Simulation summary

We ran HSE06 ΔSCF on r2SCAN+rVV10 geometries on a Mo atom (in ClMoO2; bonded to 2 O and Cl, and to Si of the surface) of reacted MoO2Cl2 (split into ClMoO2 (on Si) and Cl (on Si)) on bare Si(100) p(2×2) surface with tilted dimers (θ = 0.85 nm⁻²) (remark: not checked against measurements; other products may be lower; less sure, as electrons probably drifted into a level that the hole pulls down; about the mean of a spin-split line; less sure for a transition metal in a compound) and found that its core-level Mo 3d5/2 binding-energy shift (relative to Mo bonded to 2 O and 2 Cl in gaseous MoO2Cl2) is -5.28 eV.
When a Mo atom (in C12H31MoN4; bonded to 4 N, and to O of the surface) of reacted Mo(NtBu)2(NMe2)2 (turned into C12H31MoN4 (with H from the slab, on O)) on amorphous Al2O3 with 7.2 OH groups/nm² (θ = 0.45 nm⁻²) is calculated with r2SCAN ΔSCF on r2SCAN+rVV10 geometries (remark: not checked against measurements; one small patch, and a learned potential made the glass; the surface is metastable, as it has a lower form; other products may be lower; less sure for a transition metal in a compound), the core-level Mo 3d5/2 binding-energy shift (relative to Mo bonded to 4 N in gaseous Mo(NtBu)2(NMe2)2) is 0.80 eV, the initial-state part of the Mo 3d5/2 shift (relative to Mo bonded to 4 N in gaseous Mo(NtBu)2(NMe2)2) is 1.38 eV and the final-state (screening) part of the Mo 3d5/2 shift (relative to Mo bonded to 4 N in gaseous Mo(NtBu)2(NMe2)2) is -0.58 eV.
We ran HSE06 ΔSCF on r2SCAN+rVV10 geometries on a Mo atom (bonded to 6 C) of intact adsorbed Mo(CO)6 on clean AlN(10-10) (θ = 1.08 nm⁻²) (remark: not checked against measurements; a bond of the surface opens; less sure for a transition metal in a compound) and found that its core-level Mo 3d5/2 binding-energy shift (relative to Mo bonded to 6 C in gaseous hexacarbonylmolybdenum) is -2.49 eV.